{"formula": "scandium hafnium nitride (ScHf6N8)", "sg": "Fm-3m", "case": "neutral N vacancy (5-fold site), supercell of 60 atoms", "xc": "DFT-r2SCAN", "mean outward shift of the defect site's first shell of neighbours [Å]": 0.098, "largest shift of a host atom [Å]": 0.124}
{"formula": "RbMg4P2As", "sg": "P4/mmm", "case": "neutral Rb vacancy, supercell of 32 atoms", "xc": "DFT-r2SCAN", "mean outward shift of the defect site's first shell of neighbours [Å]": -0.003, "largest shift of a host atom [Å]": 0.096}
{"formula": "TiTcPtAl intermetallic", "sg": "F-43m", "case": "neutral Ti-on-Al antisite, supercell of 32 atoms", "xc": "DFT-r2SCAN", "mean outward shift of the defect site's first shell of neighbours [Å]": -0.009, "largest shift of a host atom [Å]": 0.037}
{"formula": "Pt5NiAl9 intermetallic", "sg": "P3m1", "case": "neutral Al vacancy (site 4 of 9), supercell of 45 atoms", "xc": "DFT-r2SCAN", "mean outward shift of the defect site's first shell of neighbours [Å]": -0.050, "largest shift of a host atom [Å]": 0.057}
{"formula": "lanthanum platinum gallium silicide (La2Pt4Ga3Si)", "sg": "P-4m2", "case": "neutral Si-on-Ga antisite (4-fold site), supercell of 30 atoms", "xc": "DFT-r2SCAN", "mean outward shift of the defect site's first shell of neighbours [Å]": -0.077, "largest shift of a host atom [Å]": 0.077}
{"formula": "TiNi4Au", "sg": "F-43m", "case": "neutral Ni vacancy, 24-atom cell", "xc": "DFT-r2SCAN", "remark": "doubtful: a label or description may not fit the structure that was computed", "mean outward shift of the defect site's first shell of neighbours [Å]": -0.060}
{"formula": "Y3PtPd2In3 intermetallic", "sg": "P31m", "case": "neutral Y vacancy, supercell of 27 atoms", "xc": "DFT-r2SCAN", "mean outward shift of the defect site's first shell of neighbours [Å]": -0.047, "largest shift of a host atom [Å]": 0.372}
{"formula": "LaBSiO5", "sg": "P31", "case": "neutral O vacancy (site 3 of 5), 24-atom cell", "xc": "DFT-r2SCAN", "mean outward shift of the defect site's first shell of neighbours [Å]": -0.212, "largest shift of a host atom [Å]": 0.324}